Calculated properties

[PBEsol on rescaled r2SCAN geometries] orthorhombic Ni2Si (dinickel silicide) [Pnma], C interstitial migration (remark: not checked against measurements): migration energy Em within the (100) plane excluding ZPE = 1.31 eV, Em in the (100) plane (incl. r2SCAN ZPE) = 1.27 eV